Calculated properties

With r²SCAN, we obtain for Al5Ga (P-3m1, No. 164) a gallium electric field gradient (Vzz) of -3.46 ×10²¹ V/m², an EFG asymmetry (Ga) of 0.00, a magnitude of e²qQ/h at the Ga site of 14.3 MHz and a maximum gallium nuclear quadrupole resonance (NQR) frequency of 7.16 MHz. Calculations on La3CBi (Pm-3m) with r²SCAN+rVV10 yield a band center ε_6s − EF of occupied Bi states of -11.18 eV, a 6p orbital population per Bi atom (occupied states) of 3.6 and a band center ε_6p − EF of occupied Bi states of -2.82 eV. With r²SCAN+rVV10, we obtain for AlSrLiSb2 (P3m1, No. 156) a dNN(Al–Sb) of 2.60 Å, a dNN(Li–Sb) of 2.73 Å and a dNN(Sr–Sb) of 3.23 Å. Calculations on Nb2CoSi2 (Immm) with r²SCAN yield a magnitude of e²qQ/h at the Co site of 41.2 MHz, a maximum cobalt nuclear quadrupole resonance (NQR) frequency of 8.76 MHz, a silicon electric field gradient (Vzz) of 3.00 ×10²¹ V/m² and an EFG asymmetry (Si) of 0.50. Calculations on NaSnO5As (C2/c, No. 15) with HSE yield a calculated minimum vertical gap between the valence and conduction bands of 4.17 eV, a calculated SOC-corrected band gap of 4.17 eV and a calculated smallest same-k valence-to-conduction gap with SOC of 4.17 eV. With r²SCAN+U+rVV10, we obtain for K3VCl7 (Cm) an electron effective mass along a of 3.8 m₀ and a b-axis electron effective mass of 4.5 m₀. With r²SCAN+rVV10, we obtain for C10H12Br7Mo3S8 (P-1, No. 2) an average volume per atom of 16.9 Å^3/atom. Calculations on Ga2Ta5Ge (I4/mcm, No. 140) with r²SCAN yield an electronic DOS at the Fermi energy of 0.41 per eV per atom.